[HSE06] ordered Cd0.6Zn0.4Te [#8], (010) surface, film 4.5 angstroms in thickness: conduction band minimum below the vacuum level = 3.0 eV
[GFN1-xTB (tight binding)] Ga4PAs2Sb [#82]: incompressibility = 60 GPa
[r2SCAN+D3(BJ)-ATM] antiperovskite Sr3GeO [#62], (100) surface, film 10.6 angstroms in thickness: conduction band minimum below the vacuum level = 1.7 eV
[HSE06] Bi4As3 [#166], Mg_Bi center (3-fold site), 1 of 16 replaced (remark: doubtful): electronic density of states near the Fermi level (within about 0.4 eV) = 0.421 states/eV per atom